Computed values

dissociative electron capture by gaseous NiHI to give NiH⁻ and atomic iodine; r2SCAN-D4//ωB97X-D3(BJ) (remark: not checked against measurements; an electronic state is unsure; a ground state's spin is unsure); thermochemical onset at 0 K: 1.97 eV
gas-phase dissociative ionization e⁻ + MeSH → CH2SH + H⁺ + 2 e⁻, parent molecule: methanethiol; CCSD(T)//ωB97X-D3(BJ) (remark: not checked against measurements); thermochemical onset at 0 K: 17.63 eV